First-principles data

At the HSE06+SOC level, hole carriers in delafossite cuprous aluminate (R-3m, #166) shows a Seebeck coefficient at 600 K (doping 1e+18 per cm³) of 863 μV/K, a Seebeck coefficient at 600 K (doping 1e+19 per cm³) of 665 μV/K, a Seebeck coefficient at 600 K (doping 1e+20 per cm³) of 466 μV/K and a Seebeck coefficient at 600 K (doping 1e+21 per cm³) of 267 μV/K. According to DFT (r2SCAN), MoAl3 (C2/m, #12) has a rms displacement at 298 K (Mo, a) of 0.053 Å, a rms displacement at 298 K (Mo, b) of 0.051 Å, a rms displacement at 298 K (Mo, c) of 0.053 Å, a rms displacement at 298 K (Al, a) of 0.068 Å, a rms displacement at 298 K (Al, b) of 0.071 Å and a rms displacement at 298 K (Al, c) of 0.074 Å. According to r2SCAN+rVV10, RhSeF (P3m1, #156) (calculated at 600 K) has a frequency below which heat is carried in 100 nm grains (50%) of 87 cm-1 and a frequency below which heat is carried in 100 nm grains (90%) of 139 cm-1. At the HSE06+SOC level, hole carriers in Sr3Ca3As4P2 (P-62m, #189) shows a highest power factor over relaxation time (with a coefficient of at least 100 microvolt per K, 300 K) of 3.2 ×10¹⁰ W/(m K² s). According to r2SCAN+rVV10 and r2SCAN, CaMg2BiP (P3m1, #156) has an electron Frohlich coupling of 0.781, an electron polaron binding of 26 meV, an electron polaron mass of 0.49 m_e, a hole Frohlich coupling of 0.652, a hole polaron binding of 22 meV and a hole polaron mass of 0.47 m_e. According to DFT (r2SCAN), BiIn3Te2 (I4/mmm, #139) has a resistivity rise at 300 K of 0.34 % per K, a resistivity at 77 K of 5.4 μΩ cm, a resistivity of 8nm wire along best of three axes at 300 K of 36 μΩ cm, a current weighted mean free path at 300 K of 7.6 nm, a Drude lifetime at 300 K of 6.3 fs and an electronic thermal conductivity by Wiedemann Franz at 300 K of 30 W/(m K). According to HSE06+SOC, Hg2Cd2ZnSe5 (I-4m2, #119) has a undoped conductivity over relaxation time (600 K) of 0.0044 ×10¹⁸ per Ω m s and a undoped conductivity over relaxation time (900 K) of 0.074 ×10¹⁸ per Ω m s. According to hybrid DFT (HSE06), MnFeF4 (Pnc2, #30) has an electronic permittivity of 2.36, a refractive index of 1.54, a birefringence of 0.015, a reflectance below the gap of 0.045 and an electronic polarisability of 5.64 Å³ per formula unit. According to r2SCAN+rVV10 and r2SCAN, SrAg2SnSeS3 (P1) (remark: signs depend on the cell's orientation) has a piezoelectric stress coefficient (e21) of -0.12 C/m², a piezoelectric stress coefficient (e22) of -0.08 C/m², a piezoelectric stress coefficient (e23) of -0.03 C/m², a piezoelectric stress coefficient (e24) of 0.06 C/m², a piezoelectric stress coefficient (e25) of 0.02 C/m² and a piezoelectric stress coefficient (e26) of 0.08 C/m². At the DFT (r2SCAN) level, NbNiAs2 (Pnma, #62) shows a resistivity at 300 K (a) of 44 μΩ cm, a resistivity at 300 K (b) of 42 μΩ cm and a resistivity at 300 K (c) of 65 μΩ cm. According to r2SCAN+SOC, electrons in Ba2ZnSb2 (Ibam) (remark: The undoped crystal's own electrons and holes change the coefficient by 10 μV/K or more up to 10¹⁹ per cm³ at 600 K and up to 10²⁰ at 900 K, and the second set's often at heavier doping and lower temperature too. Those values, of which some even have their sign reversed, hang on the gap, and on giving electrons and holes the same relaxation time. r2SCAN usually makes a gap too narrow. HSE06 gives these bands a gap of 0.58 eV) has a Seebeck coefficient at 600 K (doping 1e+18 per cm³) of -62 μV/K, a Seebeck coefficient at 600 K (doping 1e+19 per cm³) of -386 μV/K, a Seebeck coefficient at 600 K (doping 1e+20 per cm³) of -232 μV/K and a Seebeck coefficient at 600 K (doping 1e+21 per cm³) of -88 μV/K. According to r2SCAN+SOC, hole carriers in BaZnGe (P63/mmc, #194) (remark: The undoped crystal's own electrons and holes change the coefficient by 10 μV/K or more up to 10²¹ per cm³ at 300 K, up to 10²¹ at 600 K and up to 10²¹ at 900 K, and the second set's often at heavier doping and lower temperature too. Those values, of which some even have their sign reversed, hang on the overlap, and on giving electrons and holes the same relaxation time. r2SCAN can close a real gap. HSE06 gives these bands no gap) has a Seebeck coefficient at 900 K (doping 1e+18 per cm³) of -1 μV/K, a Seebeck coefficient at 900 K (doping 1e+19 per cm³) of -1 μV/K, a Seebeck coefficient at 900 K (doping 1e+20 per cm³) of 1 μV/K and a Seebeck coefficient at 900 K (doping 1e+21 per cm³) of 27 μV/K.